First-principles data

PBE run on W3Mo5N8 (space group Cm), +2% biaxial strain in the (001) plane finished: d_max from W to its first coordination shell = 2.253 angstrom, out-of-plane strain normal to (001) = -1.402 %
MACE-MPA-0 (machine-learned potential) run on HgSb3 (space group Pm-3m, no. 221) finished: enthalpy of formation = 0.25 eV atom⁻¹
LDA run on MgFeO2 (space group C2/m, no. 12) (remark: not the ground state; doubtful) finished: mean density of states in a window of roughly ±0.4 eV centred on E_F = 0.641 states/eV per atom
rev-vdW-DF2 run on Ge2Bi2Te5 (space group R3m), +2% biaxial strain in the (0001) plane finished: average volume per atom = 32.6 Å^3/atom